{"compound": "AgCrTe2", "space_group": "P-3m1", "system": "(11-20) face, 4.2 Å thick", "method": "HSE06", "total magnetic moment per atom [μ_B/atom]": 0.75}
{"compound": "chromium(II) telluride", "space_group": "Fm-3m", "system": "(0 0 1) face, 8.6 Å thick", "method": "r2SCAN+rVV10", "total magnetic moment per atom [μ_B/atom]": 2.00}
{"compound": "CoNiSi2", "space_group": "Pmm2", "method": "PBEsol", "total magnetic moment per atom [μ_B/atom]": 0.07}
{"compound": "L10 NiFe", "space_group": "P4/mmm", "system": "(101) surface, 10.1 Å film", "method": "PW91", "total magnetic moment per atom [μ_B/atom]": 1.68}
{"compound": "CoMoSi", "space_group": "F-43m", "system": "(1 1 0) face, 9.7 Å thick", "method": "optB86b-vdW", "total magnetic moment per atom [μ_B/atom]": 0.01}
{"compound": "CoHfNiSi2", "space_group": "I-4m2", "system": "(1 0 0) face, 5.6 Å thick", "method": "r2SCAN", "total magnetic moment per atom [μ_B/atom]": 0.28}
{"compound": "nickel", "space_group": "Fm-3m", "system": "(1 1 1) face, 4.0 Å thick", "method": "PBEsol", "total magnetic moment per atom [μ_B/atom]": 0.70}
{"compound": "ordered Hf0.5Ti0.5Si", "system": "slab cut parallel to the (010) plane, thickness ≈ 10 Å, indices referred to the ordered cell, Ta substituted for the outermost Hf", "method": "PBE", "total magnetic moment per atom [μ_B/atom]": 0.04}
{"compound": "Ag3V", "space_group": "Pm-3m", "system": "(1 1 1) face, 4.8 Å thick", "method": "PBE", "total magnetic moment per atom [μ_B/atom]": 0.88}
{"compound": "CrFe4", "space_group": "C2/m", "system": "(1 0 0) face, 17.2 Å thick", "method": "PBE", "remark": "doubtful", "total magnetic moment per atom [μ_B/atom]": 1.70}
{"compound": "Al2Co", "space_group": "P-3m1", "system": "(11-20) face, 6.9 Å thick", "method": "LDA", "total magnetic moment per atom [μ_B/atom]": 0.22}
{"compound": "L10 NiPt", "space_group": "P4/mmm", "system": "(110) surface, 7.6 Å film", "method": "PBEsol", "total magnetic moment per atom [μ_B/atom]": 0.50}
{"compound": "Fe6Ge4Li", "space_group": "R-3m", "system": "(0001) face, 6.4 Å thick", "method": "PBEsol", "remark": "doubtful", "total magnetic moment per atom [μ_B/atom]": 1.00}
{"compound": "CoFeNi", "space_group": "C2/m", "system": "(1 0 0) face, 11.9 Å thick", "method": "r2SCAN", "total magnetic moment per atom [μ_B/atom]": 1.70}
{"compound": "HfS4V", "space_group": "P2/c", "method": "PBE", "total magnetic moment per atom [μ_B/atom]": 0.17}
{"compound": "HfO4V", "space_group": "P2_1/c", "system": "(0 0 1) face, 5.1 Å thick", "method": "PBEsol", "total magnetic moment per atom [μ_B/atom]": 0.17}
{"compound": "double perovskite La2LiO6Ru", "method": "optB88-vdW", "remark": "not the ground state", "total magnetic moment per atom [μ_B/atom]": 0.30}
{"compound": "Co3Fe2MnNi2", "space_group": "Pmmm", "method": "PBEsol", "total magnetic moment per atom [μ_B/atom]": 1.71}
{"compound": "GaGeMn", "space_group": "P4/nmm", "system": "(1 0 0) face, 5.9 Å thick", "method": "PBE", "total magnetic moment per atom [μ_B/atom]": 0.96}
{"compound": "CoCuNi", "space_group": "Imm2", "system": "(0 1 0) face, 5.3 Å thick", "method": "PBEsol", "total magnetic moment per atom [μ_B/atom]": 0.79}
{"compound": "CoCuFe2", "space_group": "Pmmm", "system": "(1 1 0) face, 6.2 Å thick", "method": "PBE", "total magnetic moment per atom [μ_B/atom]": 1.78}
{"compound": "CrPtSb2", "space_group": "P-3m1", "system": "(10-10) face, 14.3 Å thick", "method": "PBEsol", "total magnetic moment per atom [μ_B/atom]": 0.80}
{"compound": "copper chromium disulfide", "space_group": "R3m", "system": "(11-20) face, 5.2 Å thick", "method": "SCAN", "total magnetic moment per atom [μ_B/atom]": 0.75}
{"compound": "nickel orthogermanate", "space_group": "Fd-3m", "method": "r2SCAN", "remark": "doubtful", "total magnetic moment per atom [μ_B/atom]": 0.57}